[r2SCAN] CaO3Sn (space group P21/c): max. polar LO freq. = 701 cm^-1
[r2SCAN+U and HSE06] O6Si2SrV (space group C2/c): max. polar LO freq. = 1127 cm^-1
[r2SCAN+U and HSE06] In3MoO7 (space group P21): max. polar LO freq. = 907 cm^-1
[r2SCAN+U and PBEsol+U] O5Ti2V (space group C2/c): max. polar LO freq. = 773 cm^-1
[r2SCAN and r2SCAN+rVV10] O5STe (space group P-1): max. polar LO freq. = 1324 cm^-1
[r2SCAN and r2SCAN+rVV10] gamma′-GaSe (space group R-3m): max. polar LO freq. = 253 cm^-1
[r2SCAN and HSE06] Cu2GeMnS4 (space group I-42m): max. polar LO freq. = 387 cm^-1
[r2SCAN] CsGaO6Se2 (space group C2/m): max. polar LO freq. = 855 cm^-1
[r2SCAN] AlAs3O9 (space group Cc): max. polar LO freq. = 1040 cm^-1
[r2SCAN] Ca8N4Se (space group F-43m): max. polar LO freq. = 458 cm^-1
[r2SCAN] Mg4N12P6Te (space group I-43m): max. polar LO freq. = 1169 cm^-1
[r2SCAN and r2SCAN+rVV10] C3H5N5O3Zn (space group Cc): max. polar LO freq. = 3462 cm^-1
[r2SCAN] glaserite-type K3O8TmV2: max. polar LO freq. = 1011 cm^-1
[r2SCAN] double perovskite Ba2NbNdO6: max. polar LO freq. = 678 cm^-1
[r2SCAN and r2SCAN+rVV10] Ba5OSe4 (space group I4): max. polar LO freq. = 301 cm^-1
[r2SCAN+rVV10 and HSE06] FeSe2Tl (space group C2/m): max. polar LO freq. = 300 cm^-1
[r2SCAN and r2SCAN+rVV10] BaP3 (space group C2/m): max. polar LO freq. = 434 cm^-1
[r2SCAN and r2SCAN+rVV10] Sb8Se9S3 (space group P-1): max. polar LO freq. = 320 cm^-1
[r2SCAN] AgPt2Se3 (space group P-3m1): max. polar LO freq. = 231 cm^-1
[r2SCAN] AlCuSe3Sr (space group P21/m): max. polar LO freq. = 348 cm^-1
[r2SCAN] K2CO3 (space group P21/c): max. polar LO freq. = 1514 cm^-1
[r2SCAN] B1 HLi: max. polar LO freq. = 1125 cm^-1; vs experiment: zone-centre LO phonon = 1120 cm⁻¹ (natural Li, infrared reflectivity)
[r2SCAN] As2La4O4S5 (space group P1): max. polar LO freq. = 517 cm^-1
[r2SCAN and r2SCAN+rVV10] meyerhofferite (CaB3O3(OH)5·H2O): max. polar LO freq. = 3749 cm^-1